Calculated properties

Task: estimate the a learned potential, in random cells that it relaxed and DFT didn't result for V4Os (space group I4/m).
Answer: ordering energy from a machine-learning potential, with cells relaxed by the potential rather than by DFT 55 meV per atom

Task: estimate the a learned potential, in random cells that it relaxed and DFT didn't result for Ga5Al3GeO14 (space group P1) (pair: Al Ga).
Answer: ordering energy from a machine-learning potential, with cells relaxed by the potential rather than by DFT 9 meV per atom